Within HSE, the (11-20) surface of rhombohedral ZrSiC₂ [R3m] (film thickness 8.2 Å) is found to have an IP of 4.04 eV. Within GGA-PBEsol, trigonal Hf₂NbCN₂ [P3m1] is found to have a density of states within about 0.4 eV of the Fermi energy of 0.291 states/eV per atom. A neutral Cu interstitial (Cuᵢ) in triclinic Ge₂Si₃ [P-1] (germanium-rich, 30 atoms/cell) was studied in SevenNet-0 (machine-learned potential), where its formation energy equals 0.72 eV. Within PET-OMat-S (machine-learned potential), tetragonal FeCo₂Ni₂ [I4/mmm] is found to have an arithmetic mean of the Voigt and Reuss shear moduli of 65.78 GPa, a VRH Young's modulus of 175.6 GPa, an elastic stiffness coefficient c11 of 322.5 GPa, an elastic stiffness coefficient c12 of 75.64 GPa, an elastic stiffness coefficient c13 of 138.2 GPa and an elastic stiffness coefficient c33 of 245.5 GPa. Within HSE06@PBE, the (110) surface of Cs2BrI [P4/mmm] (15.5 Å film) is found to have a calculated Eg (direct) of 4.587 eV. Within GGA-PBEsol, P-site As (AsP) (site 2 of 3) in monoclinic In₂Al₂P₃Sb [Pm] (1 out of 12) is found to have a substitution energy E_sub of 0.10 eV. The (110) surface of orthorhombic BiNbTe₄ [Imma] (film thickness 8.5 Å) was studied in HSE, where its calculated band gap equals 0.00 eV. Within HSE, the (100) surface of wurtzite-derived beta-CuGaO₂ (film thickness 13.3 Å) is found to have an electron affinity (EA) of 4.63 eV. A (10-10) film of TaN (thickness ≈ 8 Å, Mo substituted for the outermost Ta) was studied in GGA-PBEsol, where its density of states within about 0.2 eV of the Fermi energy equals 0.593 states/eV per atom, its near-EF spin polarization equals -9.74 % and its maximum local spin moment equals 0.341 μ_B. Within r²SCAN, S substituting for P (next to 2 P) in HgP4 [P21/c] (1 in 24) is found to have a substitution energy E_sub of 0.74 eV. Neutral Se on the Te site (SeTe) (site 1 of 8) in triclinic Bi₃Sb₃SeTe₈ [P1] (30-atom cell, chemical potentials of the pure elements) was studied in PBE+D3(BJ), where its formation energy equals -0.17 eV. Within PW91, orthorhombic Pt₂Pd₄Si₃ [Amm2] (remark: doubtful) is found to have a density of states within about 0.4 eV of the Fermi energy of 0.207 states/eV per atom. Within HSE, the (110) surface of anatase (TiO₂) (film thickness 9.3 Å) is found to have a calculated Eg (direct) of 3.822 eV. In the lab, bulk TiO2 (anatase, I41/amd) shows a smallest direct gap of 3.5 eV. Within GGA-PBE, orthorhombic Zn₃CdS₃Se [Amm2] is found to have a bulk elastic modulus of 60 GPa. Within r²SCAN, a sheet of Bi2Te3 [R-3m] (2 layers) is found to have an IP of 5.09 eV. Experimentally, Bi2Te3 (R-3m) has an ionisation energy of 5.3 eV (photoemission threshold). The (100) surface of Hf2CSi [Pmn21] (8.0 Å film) was studied in r²SCAN (remark: doubtful: it includes the strain energy of another functional's geometry), where its surface energy equals 1.99 J/m^2. Within r2SCAN+rVV10, hcp Mg [P63/mmc] is found to have a density of states within about 0.4 eV of the Fermi energy of 0.353 states/eV per atom. trigonal Li₆TaNb₂O₆ [P-31m] was studied in GGA-PBE, where its density of states within about 0.4 eV of the Fermi energy equals 0.183 states/eV per atom. Within LDA, the (11-20) surface of CuPt-ordered InGaAs₂ (film thickness 10.6 Å) is found to have an IP of 4.96 eV. The (001) surface of rock-salt LaSb (film thickness 13.1 Å) was studied in rev-vdW-DF2 (remark: doubtful: it includes the strain energy of another functional's geometry), where its surface energy equals 0.66 J/m^2. Within MACE-MPA-0 (machine-learned potential), monoclinic Cd₂Hg₂MgZnTe₆ [C2] is found to have a transverse wave speed cT in a polycrystalline solid of 1.540 km/s and a Debye temperature ΘD from the average sound velocity of 156.7 K. Within GGA-PBEsol, rhombohedral ScInN₂ [R-3m] is found to have a lattice constant a of 3.252 angstrom and a lattice constant c of 15.57 angstrom. The (100) surface of orthorhombic Ga₂S₃ [Imm2] (film thickness 7.3 Å) was studied in LDA, where its calculated Eg (direct) equals 2.285 eV. Measurements on bulk Ga2S3 (α, monoclinic, Cc) find an optical gap of 3.44 eV. Within HSE06@PBE, the (11-20) surface of trigonal Cs₂PtC₂ [P-3m1] (film thickness 8.6 Å) is found to have an electron affinity (EA) of 1.46 eV.